1. BeO (P42/mnm): DFT-r2SCAN mean phonon frequency (Be) 688 cm-1, mean phonon frequency (O) 560 cm-1
2. V$_2$Fe$_2$O$_7$ (C2/m): r²SCAN+U mean phonon frequency (Fe) 174 cm-1, mean phonon frequency (V) 391 cm-1, mean phonon frequency (O) 414 cm-1
3. kotoite (Mg$_3$B$_2$O$_6$): DFT-r2SCAN mean phonon frequency (Mg) 326 cm-1, mean phonon frequency (B) 896 cm-1, mean phonon frequency (O) 523 cm-1
4. Zn$_2$Ba$_2$As$_2$O (C2/m): DFT-r2SCAN mean phonon frequency (Ba) 86 cm-1, mean phonon frequency (Zn) 144 cm-1, mean phonon frequency (As) 145 cm-1, mean phonon frequency (O) 276 cm-1
5. T2-MgAl2C2 (P-3m1): DFT-r2SCAN mean phonon frequency (Mg) 243 cm-1, mean phonon frequency (Al) 394 cm-1, mean phonon frequency (C) 568 cm-1
6. γ-Y$_2$Si$_2$O$_7$: DFT-r2SCAN mean phonon frequency (Y) 191 cm-1, mean phonon frequency (Si) 591 cm-1, mean phonon frequency (O) 485 cm-1
7. RhCa$_2$BaO$_5$ (Immm): DFT-r2SCAN mean phonon frequency 298 cm-1, Debye temperature of the mean phonon frequency 572 K, widest phonon gap 93 cm-1, zero point energy 55.5 meV/atom, isochoric specific heat at 298 K 0.462 J/(g K)
8. TiMn$_2$S$_4$ (C2/m): DFT-r2SCAN mean phonon frequency 203 cm-1, Debye temperature of the mean phonon frequency 390 K, widest phonon gap 0 cm-1, zero point energy 37.8 meV/atom, isochoric specific heat at 298 K 0.558 J/(g K)
9. CaMg5S6 (C2/m): DFT-r2SCAN mean phonon frequency (Ca) 210 cm-1, mean phonon frequency (Mg) 214 cm-1, mean phonon frequency (S) 228 cm-1
10. ZnSeO3·H2O (P21/c): r²SCAN+rVV10 mean phonon frequency (Zn) 167 cm-1, mean phonon frequency (H) 1695 cm-1, mean phonon frequency (Se) 257 cm-1, mean phonon frequency (O) 424 cm-1
11. PdNa$_2$H$_4$ (I4/mmm): DFT-r2SCAN mean phonon frequency (Na) 151 cm-1, mean phonon frequency (Pd) 118 cm-1, mean phonon frequency (H) 1042 cm-1
12. FeN$_4$H$_{10}$S$_2$O$_8$ (P$\bar{1}$): r²SCAN+U+rVV10 mean phonon frequency (Fe) 196 cm-1, mean phonon frequency (N) 698 cm-1, mean phonon frequency (H) 1803 cm-1, mean phonon frequency (S) 675 cm-1, mean phonon frequency (O) 496 cm-1
13. In$_2$BiSe$_4$I (Pnma): r²SCAN+rVV10 mean phonon frequency (Bi) 76 cm-1, mean phonon frequency (In) 115 cm-1, mean phonon frequency (Se) 136 cm-1, mean phonon frequency (I) 76 cm-1
14. BiNa$_3$O$_4$ (P2/c): DFT-r2SCAN mean phonon frequency (Na) 204 cm-1, mean phonon frequency (Bi) 150 cm-1, mean phonon frequency (O) 382 cm-1
15. MgAs$_2$O$_4$ (P4$_2$/mbc): DFT-r2SCAN mean phonon frequency (Mg) 348 cm-1, mean phonon frequency (As) 231 cm-1, mean phonon frequency (O) 441 cm-1
16. Al$_2$InN$_3$ (Cmc2$_1$): DFT-r2SCAN mean phonon frequency (In) 164 cm-1, mean phonon frequency (Al) 431 cm-1, mean phonon frequency (N) 585 cm-1
17. YScAs$_2$O$_8$ (I$\bar{4}$m2): DFT-r2SCAN mean phonon frequency (Y) 208 cm-1, mean phonon frequency (Sc) 234 cm-1, mean phonon frequency (As) 339 cm-1, mean phonon frequency (O) 462 cm-1
18. ZnCr2O6 (C2/m): r²SCAN+U mean phonon frequency (Zn) 134 cm-1, mean phonon frequency (Cr) 402 cm-1, mean phonon frequency (O) 445 cm-1
19. TlHgAsS3 (Cmce): r²SCAN+rVV10 mean phonon frequency (Tl) 43 cm-1, mean phonon frequency (Hg) 57 cm-1, mean phonon frequency (As) 171 cm-1, mean phonon frequency (S) 219 cm-1
20. Sr4Sb6O19 (I23): DFT-r2SCAN mean phonon frequency (Sr) 121 cm-1, mean phonon frequency (Sb) 245 cm-1, mean phonon frequency (O) 459 cm-1
21. AgTa3O8 (Ibam): DFT-r2SCAN mean phonon frequency (Ag) 74 cm-1, mean phonon frequency (Ta) 181 cm-1, mean phonon frequency (O) 468 cm-1
22. ordered Hg$_{0.5}$Cd$_{0.5}$Te (Cm): r²SCAN+rVV10 mean phonon frequency (Hg) 58 cm-1, mean phonon frequency (Cd) 94 cm-1, mean phonon frequency (Te) 107 cm-1
23. GaCuI$_4$ (I$\bar{4}$): r²SCAN+rVV10 mean phonon frequency (Cu) 106 cm-1, mean phonon frequency (Ga) 170 cm-1, mean phonon frequency (I) 85 cm-1
24. In$_2$CaO$_4$ (Fd$\bar{3}$m): DFT-r2SCAN mean phonon frequency (Ca) 239 cm-1, mean phonon frequency (In) 172 cm-1, mean phonon frequency (O) 406 cm-1